Calculated properties

Calculations on the gas-phase dissociative ionization e⁻ + Pd(allyl)2 → Pd(allyl)⁺ + allyl + 2 e⁻ with CCSD(T)//ωB97X-D3(BJ) (remark: not checked against measurements) yield a thermodynamic threshold (T = 0 K) of 9.50 eV.
With CCSD(T)//ωB97X-D3(BJ), we obtain for the gas-phase dissociative ionization e⁻ + InMe2Ph → InMePh + CH3⁺ + 2 e⁻ (remark: not checked against measurements) a thermodynamic threshold (T = 0 K) of 12.56 eV.
With r2SCAN-D4//ωB97X-D3(BJ), we obtain for the gas-phase dissociative ionization e⁻ + Fe(C2Me2)(CO)4 → Fe(C2Me2)(CO)3⁺ + CO + 2 e⁻ (C2Me2: 2-butyne) (remark: not checked against measurements; the double hybrid and the other functionals disagree; a ground state's spin is unsure) a thermodynamic threshold (T = 0 K) of 8.84 eV.
With PBE0-D3(BJ)//ωB97X-D3(BJ), we obtain for the gas-phase dissociative ionization e⁻ + MnCp(CO)(NCMe) → MnCp(CO) + MeCN⁺ + 2 e⁻ (NCMe: acetonitrile) (remark: not checked against measurements; a ground state's spin is unsure) a thermodynamic threshold (T = 0 K) of 12.34 eV.